## tetragonal Au8Ge in I4/mmm, neutral Ge antisite on the Au site (Ge_Au) (next to 11 Au and 1 Ge), 27-site supercell
r2SCAN results
DOS near EF (about ±0.4 eV): 0.319 states/eV per atom